Calculated properties

Task: estimate the ωB97X-D3(BJ) result for the abstraction reaction Nb(CH3)3Cl2 + O → Nb(CH2)(CH3)2Cl2 + OH in the gas phase (remark: a species has a lower, rearranged form).
Answer: Hirshfeld charge on the Nb in the first product 0.76 e

Task: estimate the ωB97X-D3(BJ) result for gas-phase abstraction from Nb(CH3)3Cl2 by NH2 to form Nb(CH2)(CH3)2Cl2 and NH3 (remark: a species has a lower, rearranged form).
Answer: Hirshfeld charge on the Nb in the first product 0.76 e